[rev-vdW-DF2] SnGeSeTe (Pm, #6), +3.6% shear strain between [100] and [010] (remark: doubtful: two programs disagree under rev-vdW-DF2): conduction-band effective mass = 0.22 m0
[mBJ] LiBS₂ (R3m, #160), at 8 GPa: conduction-band effective mass = 0.47 m0
[DFT-r2SCAN] YSc2InN4 (R-3m), -3.6% uniaxial strain along [0001]: conduction-band effective mass = 0.43 m0
[DFT-PBE] Ag₆GeCrS₈ (Pm, #6) (remark: doubtful: the gap is so narrow that the bands may be inverted): conduction-band effective mass = 1.10 m0
[vdW-DF] NbYO₄ (P-4m2, #115) (remark: doubtful): conduction-band effective mass = 0.65 m0
[rev-vdW-DF2] RuO₄ (P-43n, #218), at 1 GPa: conduction-band effective mass = 2.18 m0
[DFT-PBEsol] SnSiO₄ (P2₁, #4), -0.5% biaxial strain in the (010) plane: conduction-band effective mass = 0.52 m0
[DFT-PBE] SiGe₃O₈ (C2, #5): conduction-band effective mass = 0.50 m0
[DFT-r2SCAN] Zr₂ScKO₆ (Amm2, #38): conduction-band effective mass = 1.63 m0
[WC] CuLiO (I4/mmm, #139) (remark: doubtful): conduction-band effective mass = 0.62 m0
[DFT (LDA)] NbTa₃O₁₀ (Pm, #6): conduction-band effective mass = 0.54 m0
[PBE+D3] GaAlSb2 (P3m1), -1.5% uniaxial strain along [11-20]: conduction-band effective mass = 0.05 m0